formula & symmetry & case & functional & remark & result \\
\hline
NiMgAs & F-43m & - & PET-OMat-S (machine-learned potential) & - & polycrystalline shear modulus in the Voigt-Reuss-Hill approximation 42.59 GPa; Young's modulus E in the Hill approximation 110.4 GPa; elastic constant C11 140.4 GPa; elastic constant C12 65.56 GPa; elastic constant C44 46.44 GPa; Hill-averaged Poisson ratio 0.297 \\
Rh4Co5 & I4/mmm & - & PET-OMat-S (machine-learned potential) & - & polycrystalline shear modulus in the Voigt-Reuss-Hill approximation 104.4 GPa; Young's modulus E in the Hill approximation 232.6 GPa; elastic constant C11 281.9 GPa; elastic constant C12 -26.61 GPa; elastic constant C13 54.45 GPa; elastic constant C33 177.3 GPa \\
TiPt7 & I4/mmm & - & PET-OMat-S (machine-learned potential) & - & polycrystalline shear modulus in the Voigt-Reuss-Hill approximation 70.26 GPa; Young's modulus E in the Hill approximation 191.5 GPa; elastic constant C11 290.3 GPa; elastic constant C12 205.4 GPa; elastic constant C13 201.7 GPa; elastic constant C33 294.6 GPa \\
Ti2SiCrC4 & P3m1 & - & MACE-MPA-0 (machine-learned potential) & - & polycrystalline shear modulus in the Voigt-Reuss-Hill approximation 63.38 GPa; Young's modulus E in the Hill approximation 167.4 GPa; elastic constant C11 261.0 GPa; elastic constant C12 125.4 GPa; elastic constant C13 96.49 GPa; elastic constant C33 244.3 GPa \\
IrSeF & P3m1 & on the lattice of IrSF & rev-vdW-DF2 & - & polycrystalline shear modulus in the Voigt-Reuss-Hill approximation 34.72 GPa; Young's modulus E in the Hill approximation 92.95 GPa; elastic constant C11 199.4 GPa; elastic constant C12 85.67 GPa; elastic constant C13 70.81 GPa \\
Ta3Rh3Cu4 & P3m1 & - & MACE-MPA-0 (machine-learned potential) & - & polycrystalline shear modulus in the Voigt-Reuss-Hill approximation 49.25 GPa; Young's modulus E in the Hill approximation 134.1 GPa; elastic constant C11 247.5 GPa; elastic constant C12 163.7 GPa; elastic constant C13 90.45 GPa; elastic constant C33 266.4 GPa \\
Pd6CoAl2 & Fmmm & - & SevenNet-0 (machine-learned potential) & doubtful: it relaxed to a cell whose proportions differ from the given one's by over 8% & polycrystalline shear modulus in the Voigt-Reuss-Hill approximation 30.92 GPa; Young's modulus E in the Hill approximation 86.64 GPa; Hill-averaged Poisson ratio 0.401; isotropic aggregate VP 4.424 km s⁻¹; vt (polycrystal) 1.800 km s⁻¹; Debye temperature ΘD from the average sound velocity 248.7 K \\
MnRhCoAl & F-43m & - & SevenNet-0 (machine-learned potential) & - & polycrystalline shear modulus in the Voigt-Reuss-Hill approximation 52.80 GPa; Young's modulus E in the Hill approximation 145.8 GPa; elastic constant C11 242.8 GPa; elastic constant C12 185.7 GPa; elastic constant C44 79.58 GPa; Hill-averaged Poisson ratio 0.381 \\